PET-OMat-S (machine-learned potential) predicts that B₂Ga₂N₃P (#156) has a volume per atom of 10 A^3/atom. MACE-MPA-0 (machine-learned potential) gives HfO₆Pb₂Ti (#87) a volume per atom of 13 A^3/atom. GGA-PBE predicts that ordered Ge₂.₅Si₀.₅N₄ (#6) (ε_[010] = +2.25%, uniaxial) (remark: doubtful) has an energy relative to the unstrained structure of 6.837 meV atom⁻¹. PBE+D3 gives ilmenite silver bismuthate (remark: doubtful) a N(E) within ~0.2 eV of EF of 0.230 states/eV per atom. MACE-MPA-0 (machine-learned potential) gives AlCu₂O₄Sc (#12) a min. optical phonon freq. at Γ (imag. as negative) of 92.05 1/cm. r²SCAN predicts that LaY2LuO6 (P3m1) has a calculated Eg (direct) of 4.590 eV. r²SCAN predicts that TaNbO4 (P21/c) (+1.2% biaxial strain in the (100) plane) has an a of 5.685 Å, a unit-cell parameter b of 5.004 Å, a c-axis lattice parameter of 5.796 Å, a ρ of 7.841 g cm⁻³, a nearest-neighbor distance averaged over all atoms of 2.019 Å and a d_min(Nb–first shell) of 2.022 Å. PET-MAD-S 1.6 (machine-learned potential) predicts that AgCuHgI₄ (#16) ((001) in-plane biaxial strain of +1%) has a volume per atom of 36 A^3/atom.